* ordered Zr$_{2}$Ge$_{0.5}$Si$_{0.5}$ [I422, No. 97]: rev-vdW-DF2 mean density of states in a window of roughly ±0.4 eV centred on E$_{F}$ 0.591 states/eV per atom
* BaIrCoB2 [I-4m2]: BEEF-vdW mean density of states in a window of roughly ±0.4 eV centred on E$_{F}$ 0.382 states/eV per atom
* La$_{4}$SnSe$_{2}$S [I4/mmm, No. 139]: r²SCAN+D3(BJ) mean density of states in a window of roughly ±0.4 eV centred on E$_{F}$ 0.442 states/eV per atom, La$_{4}$SnSe$_{3}$–La$_{4}$SnS$_{3}$ mixing energy (I4/mmm endmembers as reference) 0.860 meV per atom
* Ni$_{6}$In$_{5}$Sn [R32, No. 155], [0001], [1$\bar{1}$00] shear strain component = +2.25%: HSE03 mean density of states in a window of roughly ±0.4 eV centred on E$_{F}$ 0.374 states/eV per atom, E$_{strain}$ 1.293 meV per atom, τ 1.095 GPa
* W$_{2}$O$_{2}$ClF$_{5}$ [C2/m, No. 12]: rVV10 mean density of states in a window of roughly ±0.4 eV centred on E$_{F}$ 0.583 states/eV per atom, Hill shear modulus 39.47 GPa, Hill Young's modulus E$_{H}$ 94.89 GPa, highest Γ-point phonon frequency of the simulation cell 786.1 cm^-1, Hill-averaged Poisson ratio 0.202
* LuSc$_{3}$B$_{8}$ [P6/mmm, No. 191]: DFT (r2SCAN) mean density of states in a window of roughly ±0.4 eV centred on E$_{F}$ 0.270 states/eV per atom, ScB$_{2}$–LuB$_{2}$ mixing energy (P6/mmm endmembers as reference) 6.161 meV per atom
* AlCd [P$\bar{6}$m2, No. 187], 1/1 superlattice: hybrid DFT (HSE06) (remark: doubtful: differences from other cells or methods may come from unequal k-meshes, smearings or other settings) mean density of states in a window of roughly ±0.4 eV centred on E$_{F}$ 0.393 states/eV per atom
* In$_{4}$AlAsN$_{2}$Sb$_{2}$ [Cm, No. 8]: DFT (PBEsol) mean density of states in a window of roughly ±0.4 eV centred on E$_{F}$ 0.159 states/eV per atom
* Cu$_{2}$PbSeTe$_{2}$ [Cmc2$_{1}$, No. 36]: DFT (PBEsol) mean density of states in a window of roughly ±0.4 eV centred on E$_{F}$ 0.635 states/eV per atom, Hill shear modulus 8.82 GPa, Hill Young's modulus E$_{H}$ 25.04 GPa, Hill-averaged Poisson ratio 0.420, longitudinal sound velocity v$_{l}$ (polycrystalline) 3.067 km/s, shear sound speed (polycrystalline) 1.140 km/s
* W3Zn2CdAl6 [Fmmm]: DFT (LDA) mean density of states in a window of roughly ±0.4 eV centred on E$_{F}$ 0.143 states/eV per atom
* Y2TiAl9 [P-3m1]: DFT (PBEsol) mean density of states in a window of roughly ±0.4 eV centred on E$_{F}$ 0.341 states/eV per atom, Hill shear modulus 67.16 GPa, Hill Young's modulus E$_{H}$ 161.0 GPa, highest Γ-point phonon frequency of the simulation cell 333.6 cm^-1, YAl$_{3}$–TiAl$_{3}$ mixing energy (Pm$\bar{3}$m endmembers as reference) 18.80 meV per atom, Hill-averaged Poisson ratio 0.199
* Ge$_{3}$InGaTe$_{6}$ [R3m, No. 160]: rVV10 mean density of states in a window of roughly ±0.4 eV centred on E$_{F}$ 0.341 states/eV per atom
* MnFeAl$_{3}$ [Cmcm, No. 63]: AM05 mean density of states in a window of roughly ±0.4 eV centred on E$_{F}$ 0.838 states/eV per atom, spin polarization near the Fermi level -60.55 %, largest on-site spin moment 1.309 μB
* HfTaGe [I4/mmm, No. 139]: optB88-vdW mean density of states in a window of roughly ±0.4 eV centred on E$_{F}$ 0.479 states/eV per atom
* Cu3RhAl4 [Im-3m]: DFT (r2SCAN) mean density of states in a window of roughly ±0.4 eV centred on E$_{F}$ 0.216 states/eV per atom, highest Γ-point phonon frequency of the simulation cell 343.1 cm^-1
* NbMnCoGa [F$\bar{4}$3m, No. 216]: SG4 mean density of states in a window of roughly ±0.4 eV centred on E$_{F}$ 0.581 states/eV per atom
* Cs$_{2}$HgBr [Cmcm, No. 63]: DFT (PBEsol) mean density of states in a window of roughly ±0.4 eV centred on E$_{F}$ 0.420 states/eV per atom
* LiPd$_{2}$Cu$_{9}$ [P$\bar{3}$m1, No. 164]: DFT (r2SCAN) mean density of states in a window of roughly ±0.4 eV centred on E$_{F}$ 0.301 states/eV per atom
* BaLaPd6Au4 [Immm]: DFT (PBEsol) mean density of states in a window of roughly ±0.4 eV centred on E$_{F}$ 0.489 states/eV per atom, Hill shear modulus 52.62 GPa, Hill Young's modulus E$_{H}$ 139.0 GPa, Hill-averaged Poisson ratio 0.321, longitudinal sound velocity v$_{l}$ (polycrystalline) 4.050 km/s, shear sound speed (polycrystalline) 2.079 km/s
* Li$_{2}$HfZn$_{3}$ [P4/mmm, No. 123]: r²SCAN+SOC mean density of states in a window of roughly ±0.4 eV centred on E$_{F}$ 0.459 states/eV per atom
* Ni$_{5}$AuSn$_{6}$ [R$\bar{3}$, No. 148], (0001) plane strained biaxially by -1.5%: r²SCAN+SOC mean density of states in a window of roughly ±0.4 eV centred on E$_{F}$ 0.454 states/eV per atom
* 1T-TiS2 [P-3m1]: rVV10 mean density of states in a window of roughly ±0.4 eV centred on E$_{F}$ 0.247 states/eV per atom
* NbWMoS$_{6}$ [Cm, No. 8]: HLE17 mean density of states in a window of roughly ±0.4 eV centred on E$_{F}$ 0.352 states/eV per atom
* Sc$_{3}$CoNi$_{2}$ [P4/mmm, No. 123]: DFT (r2SCAN) mean density of states in a window of roughly ±0.4 eV centred on E$_{F}$ 0.532 states/eV per atom, spin polarization near the Fermi level 11.92 %, largest on-site spin moment 1.299 μB
* TaVSn2 [Imm2]: DFT (r2SCAN) mean density of states in a window of roughly ±0.4 eV centred on E$_{F}$ 0.617 states/eV per atom, highest Γ-point phonon frequency of the simulation cell 285.4 cm^-1, VSn–TaSn mixing energy (P6/mmm endmembers as reference) 20.81 meV per atom
* ordered MoPtSe$_{3.5}$Te$_{0.5}$ [P3m1, No. 156]: rVV10 mean density of states in a window of roughly ±0.4 eV centred on E$_{F}$ 0.608 states/eV per atom, Hill shear modulus 19.65 GPa, Hill Young's modulus E$_{H}$ 50.90 GPa, elastic tensor component C$_{11}$ 106.0 GPa, elastic tensor component C$_{12}$ 31.93 GPa, elastic tensor component C$_{13}$ 28.42 GPa
* BaCaSb [P4/nmm, No. 129]: DFT (PBEsol) (remark: doubtful: the average over energy may be far from the value at the Fermi level itself, and can even change the other way) mean density of states in a window of roughly ±0.4 eV centred on E$_{F}$ 1.160 states/eV per atom
* Sr$_{3}$Ca$_{3}$Co$_{2}$CuAl$_{3}$ [Cm, No. 8]: WC mean density of states in a window of roughly ±0.4 eV centred on E$_{F}$ 0.857 states/eV per atom
* V$_{2}$CAsP [P2/m, No. 10]: HSE06+D3(BJ) mean density of states in a window of roughly ±0.4 eV centred on E$_{F}$ 0.296 states/eV per atom, highest Γ-point phonon frequency of the simulation cell 711.5 cm^-1
* HfZr$_{2}$C [C2/c, No. 15]: DFT (r2SCAN) mean density of states in a window of roughly ±0.4 eV centred on E$_{F}$ 0.782 states/eV per atom, highest Γ-point phonon frequency of the simulation cell 569.1 cm^-1, Zr$_{3}$C–Hf$_{3}$C mixing energy (Immm endmembers as reference) 9.553 meV per atom
* CaMo$_{2}$O$_{5}$ [P2$_{1}$/m, No. 11], (100) plane strained biaxially by +1.5%: DFT (r2SCAN) mean density of states in a window of roughly ±0.4 eV centred on E$_{F}$ 0.418 states/eV per atom, E$_{strain}$ 4.513 meV per atom, mean in-plane normal stress in the tension-positive convention 3.444 GPa
* Mg$_{3}$Y$_{6}$Cu$_{2}$Ni [Cmmm, No. 65], (010) plane strained biaxially by -1%: DFT (r2SCAN) mean density of states in a window of roughly ±0.4 eV centred on E$_{F}$ 0.704 states/eV per atom, E$_{strain}$ 1.211 meV per atom, mean in-plane normal stress in the tension-positive convention -0.797 GPa